Calculated properties

With r2SCAN, we obtain for Mn$_2$Co$_4$GaAl (P4/mmm) a stiffness coefficient c$_{11}$ of 375 GPa, a stiffness coefficient c$_{12}$ of 51.4 GPa, a stiffness coefficient c$_{13}$ of 154 GPa, a stiffness coefficient c$_{33}$ of 274 GPa, a stiffness coefficient c$_{44}$ of 162 GPa and a stiffness coefficient c$_{66}$ of 60.2 GPa.
Calculations on Zr$_3$(AsO$_4$)$_4$(O$_2$)$_2$ (P$\bar{1}$) with r2SCAN yield a stiffness coefficient c$_{44}$ of 23.1 GPa, a stiffness coefficient c$_{55}$ of 17.8 GPa, a stiffness coefficient c$_{66}$ of 28.6 GPa, a stiffness coefficient c$_{14}$ of -10.1 GPa, a stiffness coefficient c$_{15}$ of -7.1 GPa and a stiffness coefficient c$_{16}$ of 16.2 GPa.